Relaxed structures from a DFT study of Fe on In's site near the interface of amorphous HfO2 on amorphous In3GaZn2O8

They can include metastable forms and reference structures, such as a clean host or a free molecule. Learned potentials proposed many of the starting structures, and made any amorphous part.

A periodic cell (FeGa10Hf40In29O160Zn20, charge +2, net moment 3 μB), relaxed in r2SCAN:
260
Lattice="11 0 0 0 11 0 0 0 26.6804" pbc="T T T"
In 1.678 9.146 0.145
O 8.033 1.286 0.165
O 6.059 8.466 0.221
O 4.169 5.638 0.335
O 7.43 0.041 0.727
O 4.446 0.202 0.664
O 3.425 8.201 0.688
Fe 9.772 1.542 0.778
Ga 0.515 3.866 0.808
O 10.369 5.436 0.898
O 0.261 7.742 1.092
O 0.588 1.975 1.157
Zn 5.045 1.975 1.243
O 6.949 5.336 1.42
Zn 6.821 7.326 1.643
In 9.842 9.39 1.737
In 4.718 9.533 1.897
O 0.908 10.095 1.869
In 3.682 6.447 2.12
O 9.381 0.397 2.335
In 1.879 0.899 2.347
Ga 0.57 6.334 2.345
O 8.613 7.687 2.282
O 1.33 4.532 2.4
In 8.794 5.255 2.379
O 3.533 2.159 2.587
Zn 7.388 0.573 2.652
O 6.413 2.337 2.698
O 9.377 3.262 2.813
Zn 6.078 4.22 2.824
O 5.263 7.649 2.851
O 2.029 7.12 3.159
O 3.177 10.339 3.184
O 5.902 10.569 3.436
O 4.479 5.021 3.526
Zn 3.048 3.691 3.617
O 10.352 6.012 3.721
In 1.62 9.055 3.759
Zn 4.427 0.829 3.864
O 10.427 9.247 3.902
O 0.748 1.544 4.122
Zn 7.974 2.641 4.065
In 0.04 3.751 4.105
O 7.512 5.296 4.112
In 10.082 0.286 4.458
In 9.196 7.625 4.528
O 8.068 0.689 4.797
In 5.655 6.567 4.752
O 7.217 7.984 5.013
O 1.892 3.812 5.161
In 6.643 9.895 5.345
O 3.61 1.422 5.454
O 9.724 3.757 5.672
O 3.786 6.925 5.731
O 7.064 3.066 5.757
O 1.849 9.121 5.791
Ga 7.975 4.711 5.903
In 1.637 1.576 6.178
O 4.739 9.746 6.319
O 10.836 0.247 6.426
In 2.642 5.311 6.446
O 6.231 5.485 6.429
O 9.838 8.092 6.472
Ga 3.377 8.488 6.619
Ga 4.249 0.449 6.912
Zn 0.295 9.299 6.92
In 7.653 1.429 6.973
Zn 5.488 3.552 6.981
O 7.516 10.372 7.158
O 5.588 1.556 7.45
O 8.767 5.443 7.428
O 0.959 5.666 7.514
O 3.814 4.186 7.644
In 10.527 4.103 7.698
O 2.696 0.423 7.846
O 0.879 2.434 7.95
Ga 9.122 7.198 7.877
O 9.103 2.365 8.075
Zn 6.423 6.081 8.228
O 2.938 8.133 8.37
In 10.432 0.69 8.521
O 7.518 7.649 8.724
O 6.359 4.093 8.839
O 0.514 9.828 8.81
Zn 1.439 6.819 9.036
In 7.041 9.748 9.097
O 10.364 7.11 9.251
Zn 2.164 2.059 9.373
Zn 5.433 1.337 9.462
In 2.643 9.907 9.489
O 4.952 10.411 9.577
O 7.308 1.183 9.676
In 4.368 4.492 9.681
O 9.085 10.082 9.698
In 8.036 3.368 9.767
O 10.035 4.307 9.796
O 4.023 2.47 9.935
O 5.319 6.45 9.853
O 2.669 5.72 10.244
Ga 10.506 8.862 10.236
O 10.47 1.269 10.494
O 2.32 0.53 10.728
O 1.293 8.071 10.7
Ga 9.793 5.978 10.764
In 7.028 7.13 11.04
In 3.788 7.294 11.031
In 8.584 0.586 11.226
O 1.679 3.031 11.202
O 8.008 5.31 11.166
O 6.637 9.153 11.158
O 9.164 7.721 11.338
In 10.629 3.093 11.59
O 3.514 9.217 11.608
Ga 5.138 10.17 11.568
Zn 0.778 0.43 11.833
O 8.517 2.717 11.757
In 3.576 1.96 11.964
O 4.084 4.137 12.073
In 2.051 4.866 12.108
O 10.811 9.754 12.079
O 5.448 0.922 12.23
O 10.881 5.302 12.158
O 5.381 6.842 12.544
In 1.365 8.411 12.783
Zn 8.068 4.255 12.876
O 8.081 10.741 13.016
O 10.836 1.548 13.141
In 9.149 8.844 13.114
Ga 5.014 5.169 13.244
O 2.575 6.645 13.222
O 2.631 1.022 13.593
O 5.212 9.886 13.679
O 6.416 4.139 13.774
O 1.236 3.974 13.948
O 10.727 7.566 13.879
Zn 5.874 8.086 14.024
O 7.727 7.728 14.052
Hf 6.392 0.425 14.204
O 9.219 4.638 14.379
Hf 10.992 5.645 14.352
Zn 3.399 10.395 14.377
Zn 9.801 0.741 14.652
Hf 1.19 2.077 14.674
O 2.242 8.813 14.711
O 4.343 5.32 14.988
O 5.217 1.945 15.061
Hf 3.169 7.008 15.321
O 0.53 0.005 15.385
O 8.125 0.369 15.387
Zn 8.285 6.732 15.542
O 10.423 2.44 15.651
Hf 5.839 3.902 15.732
O 4.905 8.02 15.71
O 1.506 5.949 15.819
O 2.489 2.379 16.218
O 10.006 5.973 16.243
O 5.875 10.773 16.189
O 7.506 2.781 16.322
Hf 9.246 3.888 16.378
O 6.998 5.426 16.368
O 3.173 10.694 16.371
Hf 1.358 9.762 16.648
Hf 4.371 1.234 16.809
O 7.652 7.934 17.051
Hf 7.843 0.898 17.288
O 4.694 3.427 17.348
O 2.548 7.821 17.307
O 10.846 8.277 17.315
Hf 5.861 8.961 17.267
O 0.147 4.107 17.559
Hf 0.626 6.386 17.615
O 9.579 10.669 17.637
Hf 2.011 3.277 17.908
O 8.649 4.62 18.192
O 5.962 1.288 18.279
O 9.225 2.03 18.296
Hf 7.091 5.989 18.342
Hf 9.097 8.8 18.291
O 5.318 7.306 18.389
O 7.298 10.066 18.482
O 1.387 10.61 18.512
O 3.379 1.858 18.679
O 2.201 5.161 18.689
O 4.661 9.788 18.79
O 0.867 2.096 19.076
Hf 3.523 8.054 19.176
Hf 10.504 0.506 19.277
Hf 5.213 2.978 19.401
Hf 10.077 3.632 19.394
O 6.091 4.738 19.436
O 10.687 5.841 19.487
O 8.365 7.165 19.46
O 1.473 7.689 19.73
O 10.155 9.38 19.911
Hf 2.605 0.556 20.081
Hf 6.206 10.976 20.115
O 6.796 2.201 20.474
Hf 1.537 5.735 20.586
O 3.667 6.589 20.571
O 9.88 1.926 20.727
O 8.715 4.447 20.697
O 4.541 1.028 20.77
O 2.957 9.574 20.77
O 0.736 0.101 21.011
O 0.506 3.979 21.023
O 7.979 10.805 21.001
O 4.272 3.661 21.103
Hf 9.315 6.311 21.101
Hf 0.75 9.015 21.183
O 2.303 1.906 21.668
O 5.829 9.594 21.683
Hf 7.494 3.385 21.881
O 0.127 6.952 21.874
O 7.996 7.541 22.042
Hf 0.349 2.118 22.079
Hf 4.4 5.491 22.132
O 6.402 5.061 22.407
Hf 7.936 9.51 22.442
O 2.298 5.591 22.474
Hf 4.067 2.187 22.65
Hf 4.046 9.193 22.665
O 10.048 9.344 22.674
O 1.997 8.577 22.871
O 8.878 5.327 23.018
O 4 0.142 23.216
O 6.147 2.228 23.16
O 8.817 2.547 23.231
O 4.793 7.277 23.183
O 4.067 4.081 23.617
O 0.492 0.659 23.689
Hf 7.235 6.464 23.724
Hf 1.368 6.836 23.717
O 0.334 3.17 23.855
O 7.048 8.493 24.191
O 8.429 10.782 24.2
Hf 9.63 4.156 24.501
Hf 10.441 10.175 24.475
Hf 7.423 1.71 24.585
O 3.123 2.023 24.716
O 10.971 5.809 24.817
O 4.015 9.19 24.838
O 2.825 6.35 25.003
O 6.083 0.243 25.148
O 5.812 5.886 25.116
O 0.457 8.406 25.145
Hf 3.984 0.209 25.309
O 7.807 3.538 25.308
Hf 1.003 1.826 25.39
O 8.447 6.223 25.419
Hf 3.659 4.188 25.57
Hf 4.475 7.323 25.599
Hf 7.243 9.668 25.781
O 2.042 -0.001 25.945
O 10.482 0.452 26.056
O 10.255 3.062 26.222
Hf 10.088 7.025 26.153
O 1.872 3.658 26.253
O 9.155 8.98 26.288
O 5.15 3.125 26.393
Zn 6.581 4.569 26.375

A periodic cell (FeGa10Hf40In29O160Zn20, charge +2, net moment 3 μB), relaxed in HSE06:
260
Lattice="11 0 0 0 11 0 0 0 26.6804" pbc="T T T"
In 1.665 9.123 0.183
O 4.137 5.692 0.338
O 4.584 0.119 0.646
Fe 9.751 1.48 0.595
O 3.444 8.252 0.715
Ga 0.536 3.841 0.832
O 10.38 5.29 0.874
O 0.444 7.587 1.011
Zn 4.875 1.924 1.216
O 0.514 1.987 1.176
O 7.489 9.866 1.324
O 6.95 5.281 1.42
Zn 6.868 7.323 1.422
O 8.813 7.366 1.54
In 9.584 9.382 1.712
In 4.798 9.511 1.923
O 0.709 10.018 1.875
O 9.404 0.57 2.086
In 3.723 6.519 2.121
Zn 7.245 0.507 2.289
In 1.734 0.834 2.345
Ga 0.632 6.285 2.317
O 1.348 4.486 2.424
In 8.803 5.281 2.368
O 6.441 2.299 2.504
Zn 5.856 4.114 2.456
O 3.414 2.094 2.576
O 5.385 7.625 2.776
O 9.335 3.326 2.891
O 3.052 10.277 3.067
O 2.066 7.088 3.184
O 4.505 4.995 3.453
O 5.779 10.68 3.472
Zn 3.005 3.707 3.563
O 10.414 6.073 3.681
In 1.49 8.995 3.673
O 10.165 9.2 3.83
Zn 4.218 0.737 3.883
Zn 7.86 2.553 3.924
O 0.661 1.485 4.133
In 0.013 3.775 4.127
O 7.832 5.67 4.261
In 10.042 0.219 4.507
O 8.077 0.695 4.722
In 5.76 6.594 4.71
In 9.175 7.482 4.701
O 7.222 8.134 4.893
O 1.882 3.817 5.142
In 6.616 9.994 5.29
O 3.511 1.402 5.48
O 7.117 3.114 5.656
O 3.844 6.927 5.677
O 1.791 9.081 5.688
O 9.815 3.833 5.755
Ga 8.069 4.719 5.905
In 1.578 1.554 6.197
O 4.702 9.788 6.269
O 10.819 0.211 6.448
In 2.657 5.331 6.398
O 6.282 5.498 6.39
O 9.868 8.062 6.547
Ga 3.36 8.501 6.516
Ga 4.232 0.469 6.925
In 7.656 1.482 6.909
Zn 5.523 3.609 6.943
Zn 0.346 9.278 6.961
O 7.48 10.438 7.122
O 5.589 1.605 7.379
O 8.767 5.436 7.492
O 1.014 5.655 7.531
O 3.854 4.261 7.61
In 10.574 4.116 7.743
O 2.696 0.415 7.878
O 0.865 2.409 7.966
Ga 9.144 7.175 7.951
O 9.096 2.348 8.057
Zn 6.437 6.074 8.214
O 2.876 8.18 8.261
In 10.395 0.673 8.539
O 7.52 7.663 8.722
O 6.371 4.096 8.833
O 0.508 9.837 8.836
Zn 1.491 6.83 9.041
In 7.057 9.768 9.061
O 10.396 7.092 9.299
Zn 5.449 1.375 9.412
Zn 2.174 2.011 9.376
In 2.658 9.877 9.496
O 5.005 10.444 9.53
In 4.364 4.507 9.647
O 7.315 1.229 9.698
O 9.08 10.09 9.695
In 8.049 3.369 9.756
O 10.04 4.292 9.811
O 4.029 2.492 9.924
O 5.32 6.447 9.858
O 2.694 5.729 10.274
Ga 10.519 8.868 10.255
O 10.46 1.252 10.506
O 2.343 0.504 10.74
O 1.316 8.1 10.709
Ga 9.803 5.968 10.794
In 7.037 7.135 11.002
In 3.828 7.244 11.137
O 6.654 9.15 11.124
In 8.567 0.599 11.23
O 1.682 3.016 11.207
O 8.02 5.325 11.169
O 9.167 7.724 11.343
O 3.581 9.202 11.529
Ga 5.171 10.18 11.518
In 10.639 3.073 11.587
O 8.539 2.731 11.749
Zn 0.784 0.421 11.835
In 3.59 1.952 11.949
O 4.083 4.125 12.093
In 2.062 4.841 12.114
O 10.819 9.739 12.097
O 5.448 0.911 12.225
O 10.898 5.281 12.166
O 5.44 6.81 12.565
In 1.344 8.371 12.79
Zn 8.065 4.249 12.879
O 8.083 10.738 13.006
In 9.148 8.842 13.107
O 10.859 1.55 13.151
O 2.632 6.652 13.185
Ga 5.023 5.144 13.261
O 2.655 1.034 13.592
O 5.216 9.884 13.682
O 6.417 4.11 13.786
O 10.725 7.534 13.866
O 1.26 3.981 13.957
Zn 5.893 8.091 14.031
O 7.754 7.792 14.118
Hf 6.397 0.412 14.204
O 9.213 4.636 14.393
Hf 10.989 5.62 14.362
Zn 3.402 10.392 14.379
Zn 9.821 0.761 14.684
Hf 1.215 2.075 14.673
O 2.243 8.801 14.695
O 4.357 5.321 14.999
O 5.232 1.929 15.078
Hf 3.18 7.01 15.329
O 0.55 0.013 15.408
O 8.129 0.384 15.384
O 10.45 2.462 15.649
Zn 8.293 6.731 15.565
Hf 5.851 3.889 15.745
O 4.909 8.017 15.717
O 1.508 5.962 15.818
O 2.494 2.371 16.235
O 5.893 10.768 16.208
O 7.512 2.774 16.342
O 10.017 5.955 16.253
Hf 9.249 3.881 16.397
O 7.01 5.412 16.379
O 3.183 10.684 16.379
Hf 1.371 9.759 16.666
Hf 4.378 1.231 16.822
O 7.649 7.917 17.086
Hf 7.838 0.885 17.293
O 2.555 7.818 17.31
O 10.847 8.267 17.334
Hf 5.862 8.953 17.284
O 4.707 3.4 17.351
O 0.147 4.098 17.582
Hf 0.627 6.373 17.625
O 9.565 10.66 17.652
Hf 2.003 3.265 17.921
O 8.655 4.618 18.203
O 5.961 1.274 18.302
O 9.237 2.022 18.292
Hf 9.096 8.795 18.311
Hf 7.093 5.982 18.351
O 5.314 7.288 18.391
O 7.295 10.059 18.5
O 1.38 10.604 18.527
O 3.381 1.861 18.695
O 2.194 5.149 18.701
O 4.67 9.755 18.809
O 0.883 2.079 19.099
Hf 3.53 8.03 19.187
Hf 10.503 0.5 19.288
Hf 5.211 2.971 19.415
Hf 10.068 3.625 19.412
O 6.087 4.725 19.425
O 10.684 5.83 19.503
O 8.359 7.162 19.479
O 1.479 7.671 19.731
O 10.149 9.385 19.924
Hf 2.581 0.573 20.1
Hf 6.194 10.967 20.132
O 6.779 2.208 20.496
Hf 1.523 5.724 20.606
O 3.664 6.581 20.597
O 9.885 1.914 20.724
O 8.706 4.442 20.704
O 4.522 1.018 20.783
O 2.937 9.575 20.771
O 0.724 0.091 21.034
O 0.496 3.959 21.036
O 7.94 10.796 21.043
O 4.279 3.66 21.127
Hf 9.297 6.309 21.111
Hf 0.76 8.996 21.171
O 2.286 1.887 21.717
O 5.808 9.573 21.705
Hf 7.462 3.411 21.899
O 0.114 6.942 21.87
Hf 0.323 2.12 22.106
O 7.975 7.536 22.068
Hf 4.375 5.489 22.175
O 6.384 5.093 22.413
O 2.274 5.596 22.488
Hf 7.862 9.491 22.483
Hf 4.078 2.178 22.66
Hf 4.004 9.189 22.667
O 10.03 9.302 22.699
O 1.967 8.56 22.857
O 8.858 5.321 23.007
O 4.038 0.135 23.243
O 6.15 2.222 23.174
O 8.833 2.566 23.204
O 4.762 7.303 23.214
O 4.04 4.053 23.632
O 0.438 0.646 23.782
Hf 7.224 6.485 23.765
Hf 1.323 6.827 23.759
O 0.346 3.186 23.871
O 8.435 10.788 24.197
O 7.099 8.515 24.262
Hf 9.611 4.206 24.496
Hf 10.396 10.068 24.453
Hf 7.479 1.693 24.566
O 3.12 1.982 24.733
O 3.898 9.188 24.823
O 10.921 5.825 24.858
O 2.785 6.293 25.003
O 5.742 5.834 25.069
O 6.112 0.26 25.235
O 0.501 8.401 25.156
Hf 3.997 0.16 25.321
O 7.798 3.554 25.251
Hf 1.082 1.83 25.368
O 8.424 6.154 25.415
Hf 3.633 4.256 25.581
Hf 4.456 7.334 25.574
Hf 7.264 9.711 25.927
O 2.071 0.046 26.097
O 9.259 9.039 26.103
O 10.55 0.405 26.203
O 10.221 2.898 26.169
O 1.857 3.642 26.258
Zn 6.6 4.58 26.324
Hf 10.016 7.036 26.27
O 5.078 3.213 26.506
O 8.202 1.244 26.63
O 5.971 8.308 26.67

A periodic cell (FeGa10Hf40In29O160Zn20, charge +1, net moment 4 μB), relaxed in HSE06:
260
Lattice="11 0 0 0 11 0 0 0 26.6804" pbc="T T T"
In 1.671 9.13 0.175
O 4.115 5.686 0.339
O 4.797 0.105 0.627
Fe 9.704 1.441 0.631
O 3.461 8.26 0.722
Ga 0.469 3.817 0.812
O 10.32 5.264 0.868
O 0.54 7.485 0.949
Zn 4.881 1.929 1.209
O 0.344 2.006 1.322
O 6.942 5.3 1.416
Zn 6.888 7.348 1.397
O 7.415 9.775 1.363
O 8.845 7.366 1.542
In 9.531 9.398 1.736
In 4.846 9.502 1.92
O 0.657 9.966 1.86
In 1.761 0.784 2.147
In 3.712 6.534 2.122
Zn 7.202 0.505 2.221
O 9.286 0.525 2.203
Ga 0.642 6.266 2.328
Zn 5.837 4.135 2.44
O 1.315 4.467 2.408
In 8.79 5.273 2.384
O 3.391 2.072 2.524
O 6.417 2.317 2.503
O 5.396 7.611 2.773
O 9.268 3.329 2.956
O 3.043 10.262 2.996
O 2.062 7.087 3.21
O 4.473 4.986 3.441
Zn 2.973 3.686 3.513
O 5.772 10.701 3.487
O 10.406 6.077 3.675
In 1.474 9.007 3.664
Zn 4.171 0.721 3.854
Zn 7.792 2.523 3.945
O 10.164 9.201 3.851
O 0.691 1.472 4.094
In 0.001 3.713 4.103
O 7.826 5.69 4.274
In 10.02 0.264 4.423
In 5.768 6.609 4.711
In 9.177 7.489 4.698
O 8.063 0.716 4.826
O 7.224 8.153 4.895
O 1.879 3.804 5.121
In 6.621 10.014 5.297
O 3.505 1.394 5.465
O 7.108 3.133 5.687
O 3.843 6.926 5.674
O 1.796 9.1 5.68
O 9.832 3.853 5.761
Ga 8.08 4.724 5.905
In 1.559 1.544 6.149
O 4.697 9.787 6.266
O 10.793 0.223 6.412
In 2.658 5.316 6.366
O 6.285 5.52 6.395
Ga 3.355 8.501 6.509
O 9.869 8.049 6.553
Ga 4.226 0.471 6.907
In 7.662 1.471 6.917
Zn 5.53 3.614 6.938
Zn 0.322 9.305 6.921
O 7.454 10.424 7.157
O 5.585 1.599 7.379
O 8.763 5.43 7.508
O 1.033 5.647 7.53
O 3.857 4.263 7.599
In 10.585 4.117 7.738
O 2.699 0.414 7.877
O 0.871 2.4 7.944
Ga 9.148 7.168 7.957
O 9.097 2.35 8.066
Zn 6.442 6.076 8.216
O 2.886 8.179 8.259
In 10.409 0.684 8.518
O 7.53 7.654 8.745
O 6.369 4.1 8.84
O 0.501 9.84 8.814
Zn 1.501 6.834 9.028
In 7.054 9.758 9.079
Zn 2.19 1.998 9.345
O 10.405 7.09 9.301
Zn 5.446 1.367 9.4
In 2.655 9.876 9.487
In 4.361 4.51 9.635
O 4.998 10.44 9.556
O 7.31 1.236 9.711
O 9.079 10.087 9.708
In 8.051 3.371 9.754
O 10.049 4.293 9.81
O 4.031 2.494 9.919
O 5.322 6.448 9.864
Ga 10.523 8.873 10.245
O 2.697 5.735 10.276
O 10.468 1.252 10.494
O 2.345 0.502 10.733
O 1.325 8.117 10.696
Ga 9.811 5.967 10.794
In 7.045 7.13 11.007
In 3.837 7.247 11.139
O 6.649 9.143 11.138
In 8.577 0.601 11.226
O 1.69 3.018 11.201
O 8.028 5.322 11.173
O 9.174 7.721 11.345
Ga 5.167 10.18 11.53
In 10.648 3.073 11.577
O 3.576 9.199 11.557
O 8.548 2.732 11.749
Zn 0.787 0.425 11.828
In 3.588 1.953 11.941
O 4.087 4.124 12.095
In 2.067 4.841 12.114
O 10.826 9.742 12.095
O 5.444 0.913 12.236
O 10.906 5.283 12.166
O 5.446 6.809 12.572
In 1.358 8.378 12.782
Zn 8.072 4.245 12.883
O 8.091 10.742 13.007
O 10.866 1.554 13.146
In 9.156 8.845 13.104
O 2.633 6.652 13.184
Ga 5.027 5.142 13.264
O 2.657 1.037 13.587
O 5.226 9.885 13.69
O 6.423 4.112 13.791
O 10.736 7.538 13.86
O 1.266 3.984 13.959
Zn 5.901 8.091 14.037
O 7.763 7.793 14.118
Hf 6.4 0.42 14.208
O 9.223 4.636 14.393
Hf 10.997 5.625 14.363
Zn 3.409 10.398 14.376
Zn 9.825 0.764 14.68
Hf 1.22 2.076 14.674
O 2.252 8.803 14.691
O 4.358 5.323 14.999
O 5.236 1.934 15.084
Hf 3.183 7.015 15.332
O 0.553 0.012 15.4
O 8.13 0.4 15.382
O 10.456 2.462 15.647
Zn 8.297 6.738 15.571
O 4.913 8.019 15.721
Hf 5.854 3.895 15.754
O 1.511 5.969 15.819
O 2.497 2.375 16.236
O 10.02 5.962 16.25
O 5.899 10.775 16.212
O 7.516 2.785 16.343
Hf 9.259 3.884 16.4
O 7.005 5.425 16.379
O 3.189 10.692 16.369
Hf 1.379 9.761 16.663
Hf 4.384 1.236 16.831
O 7.647 7.925 17.086
Hf 7.838 0.893 17.296
O 2.557 7.827 17.312
O 10.848 8.274 17.331
Hf 5.857 8.961 17.293
O 4.705 3.406 17.353
O 0.155 4.109 17.576
Hf 0.629 6.379 17.633
O 9.561 10.668 17.643
Hf 2.014 3.277 17.922
O 8.66 4.629 18.198
O 5.969 1.284 18.307
O 9.242 2.034 18.282
Hf 9.096 8.803 18.31
Hf 7.098 5.993 18.354
O 5.316 7.303 18.404
O 7.293 10.061 18.504
O 1.391 10.615 18.508
O 3.39 1.867 18.697
O 2.198 5.165 18.7
O 4.654 9.772 18.8
O 0.888 2.09 19.08
Hf 3.524 8.039 19.204
Hf 10.517 0.509 19.274
Hf 5.219 2.977 19.434
Hf 10.073 3.631 19.415
O 6.085 4.735 19.412
O 10.684 5.833 19.501
O 8.367 7.169 19.48
O 1.473 7.682 19.738
O 10.152 9.406 19.909
Hf 2.602 0.567 20.097
Hf 6.2 10.967 20.148
O 6.787 2.231 20.508
Hf 1.523 5.736 20.613
O 3.664 6.59 20.613
O 9.905 1.912 20.715
O 8.704 4.436 20.7
O 4.535 1.024 20.788
O 2.949 9.577 20.774
O 0.741 0.097 21.01
O 0.509 3.961 21.022
O 7.943 10.809 21.046
O 4.293 3.674 21.143
Hf 9.291 6.301 21.123
Hf 0.734 9.01 21.196
O 2.307 1.896 21.691
O 5.806 9.571 21.697
Hf 7.456 3.433 21.931
O 0.108 6.93 21.874
Hf 0.35 2.115 22.094
O 7.982 7.533 22.07
Hf 4.367 5.494 22.203
O 6.374 5.119 22.422
O 2.264 5.596 22.494
Hf 7.902 9.495 22.485
Hf 4.085 2.175 22.683
Hf 3.998 9.2 22.672
O 10.053 9.308 22.665
O 1.966 8.553 22.848
O 8.84 5.304 23.01
O 4.03 0.131 23.249
O 6.149 2.245 23.186
O 8.826 2.57 23.215
O 4.741 7.323 23.245
O 0.537 0.609 23.723
O 4.022 4.054 23.65
Hf 7.233 6.503 23.785
Hf 1.315 6.83 23.767
O 0.343 3.173 23.854
O 8.458 10.791 24.165
O 7.138 8.535 24.259
Hf 9.608 4.196 24.522
Hf 10.405 10.095 24.481
Hf 7.495 1.678 24.58
O 3.12 1.956 24.715
O 10.915 5.828 24.857
O 3.827 9.201 24.852
O 2.769 6.269 25.006
O 6.1 0.234 25.124
O 5.744 5.847 25.069
O 0.517 8.423 25.158
Hf 4.025 0.166 25.345
Hf 1.036 1.789 25.34
O 7.8 3.534 25.289
O 8.43 6.143 25.417
Hf 3.591 4.239 25.599
Hf 4.44 7.332 25.579
Hf 7.269 9.746 25.942
O 10.666 0.349 26.099
O 10.227 2.887 26.139
O 9.248 9.033 26.122
O 1.846 3.564 26.304
Zn 6.588 4.585 26.32
Hf 10.018 7.037 26.293
O 2.21 0.167 26.396
O 5.064 3.217 26.498
O 8.149 1.064 26.594
O 5.98 8.291 26.62
